DFT results

ZnSiP2 (space group P-4m2, #115) / DFT-r2SCAN / ρ 3.429 g/cm³ / average nearest-neighbor distance ⟨dNN⟩ 2.291 Å / lattice parameter a 3.718 Å / cell parameter along the c axis 5.445 Å / average of the 4 shortest interatomic distances from the Si site 2.278 Å; vs lab value: ZnSiP2 (I-42d): density 3.39 g/cm³ (X-ray)
Ca2CdZnSe2S2 (space group C2, #5) / DFT-r2SCAN / ρ 3.539 g/cm³ / average nearest-neighbor distance ⟨dNN⟩ 2.507 Å / lattice parameter a 13.55 Å / b-axis length 6.064 Å / cell parameter along the c axis 6.022 Å / conventional unit cell angle β 114.4 °
Hf2NbN2 (space group R-3m, #166) / DFT-r2SCAN / ρ 11.78 g/cm³ / average nearest-neighbor distance ⟨dNN⟩ 2.230 Å / lattice parameter a 3.194 Å / cell parameter along the c axis 22.89 Å / average of the 6 shortest interatomic distances from the Nb site 2.244 Å
MoCu3 (space group P4/mmm, #123) / DFT-PBEsol / ρ 9.636 g/cm³ / average nearest-neighbor distance ⟨dNN⟩ 2.528 Å / lattice parameter a 2.577 Å / cell parameter along the c axis 7.437 Å / average of the 12 shortest interatomic distances from the Mo site 2.658 Å
Y4In2O9 (space group Cm, #8) / DFT-r2SCAN / ρ 6.072 g/cm³ / average nearest-neighbor distance ⟨dNN⟩ 2.212 Å / lattice parameter a 13.97 Å / b-axis length 3.411 Å / cell parameter along the c axis 8.506 Å / conventional unit cell angle β 100.2 °
LiSiNO (space group Pmmn, #59) / DFT-r2SCAN / ρ 3.595 g/cm³ / average nearest-neighbor distance ⟨dNN⟩ 1.859 Å / lattice parameter a 2.705 Å / b-axis length 3.826 Å / cell parameter along the c axis 5.805 Å / average of the 6 shortest interatomic distances from the Si site 1.866 Å
Sc5In3N8 (space group Immm, #71) / DFT-HSE06 / ρ 6.005 g/cm³ / average nearest-neighbor distance ⟨dNN⟩ 2.233 Å / lattice parameter a 4.544 Å / b-axis length 4.561 Å / cell parameter along the c axis 18.18 Å / average of the 6 shortest interatomic distances from the In site 2.292 Å
Cs4H3F (space group I4/mmm, #139) / DFT-r2SCAN / ρ 3.747 g/cm³ / average nearest-neighbor distance ⟨dNN⟩ 3.072 Å / lattice parameter a 6.255 Å / cell parameter along the c axis 12.54 Å / average of the 6 shortest interatomic distances from the Cs site 3.132 Å